Compound	Symmetry	Theory	Result
SrZrN2	I41/amd	r2SCAN	calculated E_g (direct) 0.26 eV
Ca8Au2N3	C2/m	r2SCAN	C11 83.7 GPa; C12 20.5 GPa; C13 31.9 GPa; C22 80.1 GPa; C23 37.5 GPa; C33 82.3 GPa
ScNbRu2	Fm-3m	r2SCAN	3d orbital population per Sc atom (occupied states) 1.8; occupied Sc 3d band center relative to the Fermi level -2.83 eV; 4d orbital population per Nb atom (occupied states) 4.0; occupied Nb 4d band center relative to the Fermi level -3.19 eV; 4d orbital population per Ru atom (occupied states) 7.4; occupied Ru 4d band center relative to the Fermi level -2.96 eV
rhombohedral perovskite barium cerate	-	r2SCAN	principal component of the electric field gradient at the barium site 8.85 ×10²¹ V/m²; asymmetry parameter of the electric field gradient at Ba 0.00; absolute value of the nuclear quadrupole coupling constant of barium 50.5 MHz; highest Ba NQR frequency 25.3 MHz; principal component of the electric field gradient at the cerium site 6.03 ×10²¹ V/m²; asymmetry parameter of the electric field gradient at Ce 0.00